First-principles data

hybrid DFT (HSE06) run on wurtzite gallium nitride, V_N–Si_Ga, total spin moment of 0 μB in the +2 charge state and 1 μB in the +1 charge state (remark: the pair isn't bound at some charges; such values missed their lab check) finished: emission width at 0 K (hole capture at charge +1) = 0.38 eV
DD-r2SCAN run on diamond cubic silicon [Fd-3m], O_i–Se_Si, total spin moment of 1 μB in the +1 charge state and 0 μB in the 0 charge state (remark: such values missed their lab check) finished: emission width at 0 K (electron capture at charge +1) = 0.06 eV, emission width at 0 K (hole capture at charge 0) = 0.06 eV
DD-r2SCAN run on monoclinic HfO2 [P21/c], interstitial F, net spin 1 μB at charge 0 and 0 μB at charge -1, in a metastable form at charge 0 (remark: such values missed their lab check) finished: emission width at 0 K (electron capture at charge 0) = 0.61 eV
HISS run on beta-silicon nitride, O_i, spin magnetic moments of 1 and 0 μB in charge states +1 and 0, respectively, metastable in charge state 0 (remark: such values missed their lab check) finished: emission width at 0 K (electron capture at charge +1) = 0.74 eV
hybrid DFT (HSE06) run on 4H-silicon carbide, F_C, hexagonal C site, spin moment 1 μB in charge state 0 and 0 μB in charge state -1, metastable in charge state 0 (remark: such values missed their lab check) finished: emission width at 0 K (hole capture at charge -1) = 0.46 eV
DFT (r2SCAN) run on alpha-quartz silica, Cr_Si, total spin moment of 1 μB in the +1 charge state and 2 μB in the 0 charge state (remark: such values missed their lab check) finished: emission width at 0 K (electron capture at charge +1) = 0.68 eV